Computed values

At the DFT-r2SCAN level, Sr2Pt4Sn3Sb (P-4m2) shows an intraband plasma frequency of 4.42 eV, a Fermi-surface rms average of v_F of 6.27 ×10⁵ m/s, a product of resistivity and mean free path of 16.6 ×10⁻¹⁶ Ω m², a smallest principal plasma frequency of 2.16 eV, a maximum plasma frequency of 5.20 eV and a resistivity–mean free path product along the best axis of 11.9 ×10⁻¹⁶ Ω m².

At the DFT-r2SCAN level, the palladium gallium arsenide Pd2GaAs (P21/c) shows an intraband plasma frequency of 3.79 eV, a Fermi-surface rms average of v_F of 5.91 ×10⁵ m/s, a product of resistivity and mean free path of 21.1 ×10⁻¹⁶ Ω m², a smallest principal plasma frequency of 3.33 eV, a maximum plasma frequency of 4.09 eV and a resistivity–mean free path product along the best axis of 18.3 ×10⁻¹⁶ Ω m².

At the DFT-r2SCAN level, intermetallic Mn2Fe (Cm) shows an intraband plasma frequency of 2.53 eV, a Fermi-surface rms average of v_F of 2.45 ×10⁵ m/s, a product of resistivity and mean free path of 20.4 ×10⁻¹⁶ Ω m², a smallest principal plasma frequency of 1.44 eV, a maximum plasma frequency of 3.62 eV and a resistivity–mean free path product along the best axis of 10.4 ×10⁻¹⁶ Ω m².

At the DFT-r2SCAN level, intermetallic LaPd4In2Sn (R-3m) shows an intraband plasma frequency of 5.20 eV, a Fermi-surface rms average of v_F of 6.33 ×10⁵ m/s, a product of resistivity and mean free path of 12.7 ×10⁻¹⁶ Ω m², a smallest principal plasma frequency of 3.98 eV, a maximum plasma frequency of 5.71 eV and a resistivity–mean free path product along the best axis of 10.9 ×10⁻¹⁶ Ω m².

According to DFT-r2SCAN, the chromium thorium nitride CrTh2N3 (Immm) has an intraband plasma frequency of 2.45 eV, a Fermi-surface rms average of v_F of 5.26 ×10⁵ m/s, a product of resistivity and mean free path of 43.6 ×10⁻¹⁶ Ω m², a smallest principal plasma frequency of 0.84 eV, a maximum plasma frequency of 3.34 eV and a resistivity–mean free path product along the best axis of 25.0 ×10⁻¹⁶ Ω m².

According to DFT-r2SCAN, CsCl-type LiPd (Pm-3m) has an intraband plasma frequency of 7.16 eV, a Fermi-surface rms average of v_F of 9.55 ×10⁵ m/s and a product of resistivity and mean free path of 10.3 ×10⁻¹⁶ Ω m².

According to r2SCAN+rVV10, Ca4SbTe3 (Pm-3m) has an intraband plasma frequency of 2.21 eV, a Fermi-surface rms average of v_F of 3.26 ×10⁵ m/s and a product of resistivity and mean free path of 35.4 ×10⁻¹⁶ Ω m².

At the DFT-r2SCAN level, intermetallic ZrCu2Al2 (I4/mmm) shows an intraband plasma frequency of 5.20 eV, a Fermi-surface rms average of v_F of 5.91 ×10⁵ m/s, a product of resistivity and mean free path of 11.4 ×10⁻¹⁶ Ω m², a smallest principal plasma frequency of 4.66 eV, a maximum plasma frequency of 5.45 eV and a resistivity–mean free path product along the best axis of 11.0 ×10⁻¹⁶ Ω m².

At the DFT-r2SCAN level, intermetallic Tb4RhCd (F-43m) shows an intraband plasma frequency of 1.73 eV, a Fermi-surface rms average of v_F of 2.06 ×10⁵ m/s and a product of resistivity and mean free path of 36.9 ×10⁻¹⁶ Ω m².

According to DFT-r2SCAN, the titanium niobium boride TiNb4B6 (Cmmm) has an intraband plasma frequency of 4.16 eV, a Fermi-surface rms average of v_F of 5.93 ×10⁵ m/s, a product of resistivity and mean free path of 17.7 ×10⁻¹⁶ Ω m², a smallest principal plasma frequency of 4.00 eV, a maximum plasma frequency of 4.46 eV and a resistivity–mean free path product along the best axis of 15.5 ×10⁻¹⁶ Ω m².

At the r2SCAN+rVV10 level, Pt3GaO8 (R-3m) shows an intraband plasma frequency of 0.99 eV, a Fermi-surface rms average of v_F of 1.00 ×10⁵ m/s, a product of resistivity and mean free path of 56.0 ×10⁻¹⁶ Ω m², a smallest principal plasma frequency of 0.55 eV, a maximum plasma frequency of 1.15 eV and a resistivity–mean free path product along the best axis of 42.1 ×10⁻¹⁶ Ω m².

According to DFT-r2SCAN, intermetallic Zr4FeRh (I422) has an intraband plasma frequency of 2.81 eV, a Fermi-surface rms average of v_F of 2.40 ×10⁵ m/s, a product of resistivity and mean free path of 16.9 ×10⁻¹⁶ Ω m², a smallest principal plasma frequency of 2.79 eV, a maximum plasma frequency of 2.85 eV and a resistivity–mean free path product along the best axis of 16.8 ×10⁻¹⁶ Ω m².

According to DFT-r2SCAN, Ag5HgSbO6 (P-31c) has an intraband plasma frequency of 0.45 eV, a Fermi-surface rms average of v_F of 2.08 ×10⁵ m/s, a product of resistivity and mean free path of 668 ×10⁻¹⁶ Ω m², a smallest principal plasma frequency of 0.43 eV, a maximum plasma frequency of 0.46 eV and a resistivity–mean free path product along the best axis of 647 ×10⁻¹⁶ Ω m².

At the DFT-r2SCAN level, the yttrium nickel boride Y2Ni6B (Fm-3m) shows an intraband plasma frequency of 1.68 eV, a Fermi-surface rms average of v_F of 2.46 ×10⁵ m/s, a product of resistivity and mean free path of 64.3 ×10⁻¹⁶ Ω m² and a current spin polarization of 49 %.

At the DFT-r2SCAN level, the lanthanum nickel gallium silicide La2Ni6GaSi (C2/m) shows an intraband plasma frequency of 2.68 eV, a Fermi-surface rms average of v_F of 2.59 ×10⁵ m/s, a product of resistivity and mean free path of 19.3 ×10⁻¹⁶ Ω m², a smallest principal plasma frequency of 2.52 eV, a maximum plasma frequency of 2.97 eV and a resistivity–mean free path product along the best axis of 16.4 ×10⁻¹⁶ Ω m².

At the DFT-r2SCAN level, intermetallic La2Au17 (R-3m) shows an intraband plasma frequency of 3.86 eV, a Fermi-surface rms average of v_F of 5.33 ×10⁵ m/s, a product of resistivity and mean free path of 18.7 ×10⁻¹⁶ Ω m², a smallest principal plasma frequency of 3.50 eV, a maximum plasma frequency of 4.51 eV and a resistivity–mean free path product along the best axis of 14.6 ×10⁻¹⁶ Ω m².

At the DFT-r2SCAN level, intermetallic SrNi2Sn (P63/mmc) shows an intraband plasma frequency of 4.91 eV, a Fermi-surface rms average of v_F of 5.91 ×10⁵ m/s, a product of resistivity and mean free path of 12.6 ×10⁻¹⁶ Ω m², a smallest principal plasma frequency of 1.89 eV, a maximum plasma frequency of 5.87 eV and a resistivity–mean free path product along the best axis of 8.95 ×10⁻¹⁶ Ω m².

At the DFT-r2SCAN level, intermetallic Ni2Pt (Immm) shows an intraband plasma frequency of 6.54 eV, a Fermi-surface rms average of v_F of 4.26 ×10⁵ m/s, a product of resistivity and mean free path of 6.13 ×10⁻¹⁶ Ω m², a smallest principal plasma frequency of 6.34 eV, a maximum plasma frequency of 6.88 eV and a resistivity–mean free path product along the best axis of 5.63 ×10⁻¹⁶ Ω m².

According to DFT-r2SCAN, intermetallic SrAuZn2Sn (I4mm) has an intraband plasma frequency of 5.36 eV, a Fermi-surface rms average of v_F of 8.89 ×10⁵ m/s, a product of resistivity and mean free path of 15.8 ×10⁻¹⁶ Ω m², a smallest principal plasma frequency of 4.97 eV, a maximum plasma frequency of 6.05 eV and a resistivity–mean free path product along the best axis of 14.5 ×10⁻¹⁶ Ω m².

At the DFT-r2SCAN level, intermetallic La2Pd2Au (Cmmm) shows an intraband plasma frequency of 4.22 eV, a Fermi-surface rms average of v_F of 4.89 ×10⁵ m/s, a product of resistivity and mean free path of 14.3 ×10⁻¹⁶ Ω m², a smallest principal plasma frequency of 4.06 eV, a maximum plasma frequency of 4.49 eV and a resistivity–mean free path product along the best axis of 12.8 ×10⁻¹⁶ Ω m².

At the DFT-r2SCAN level, intermetallic SrAg2GaAl (P4/nmm) shows an intraband plasma frequency of 5.54 eV, a Fermi-surface rms average of v_F of 7.62 ×10⁵ m/s, a product of resistivity and mean free path of 12.7 ×10⁻¹⁶ Ω m², a smallest principal plasma frequency of 4.36 eV, a maximum plasma frequency of 6.04 eV and a resistivity–mean free path product along the best axis of 10.4 ×10⁻¹⁶ Ω m².

According to r2SCAN+U, the barium tantalum vanadium oxide Ba4Ta3VO12 (Im-3m) has an intraband plasma frequency of 2.11 eV, a Fermi-surface rms average of v_F of 4.05 ×10⁵ m/s, a product of resistivity and mean free path of 45.3 ×10⁻¹⁶ Ω m² and a current spin polarization of -100 %.

According to DFT-r2SCAN, intermetallic Er2Cu2In (P4/mbm) has an intraband plasma frequency of 4.06 eV, a Fermi-surface rms average of v_F of 4.03 ×10⁵ m/s, a product of resistivity and mean free path of 13.2 ×10⁻¹⁶ Ω m², a smallest principal plasma frequency of 3.33 eV, a maximum plasma frequency of 5.23 eV and a resistivity–mean free path product along the best axis of 8.93 ×10⁻¹⁶ Ω m².

At the DFT-r2SCAN level, Ti4AsN2 (Cmcm) shows an intraband plasma frequency of 2.91 eV, a Fermi-surface rms average of v_F of 2.97 ×10⁵ m/s, a product of resistivity and mean free path of 19.2 ×10⁻¹⁶ Ω m², a smallest principal plasma frequency of 1.91 eV, a maximum plasma frequency of 3.51 eV and a resistivity–mean free path product along the best axis of 13.0 ×10⁻¹⁶ Ω m².